DFT results

Q: What does r²SCAN give for an O atom (bonded to 3 In and 1 Ga; 3.07 Å from the defect) at an O vacancy (charge 0; the missing O was bonded to 1 In, 2 Ga and 1 Zn; nearest metals Ga at 1.5 Å, Ga at 1.7 Å, Zn at 2.2 Å, In at 2.4 Å and Ga at 3.5 Å) in amorphous InGaZnO4 (remark: not checked against measurements; a learned potential made the glass; with the core hole its sign may differ)?
A: The initial-state O 1s binding-energy shift (relative to its element's mean in the defect-free film) is 0.26 eV and the initial-state O 1s binding-energy shift (relative to the same atom without the defect) is -0.08 eV.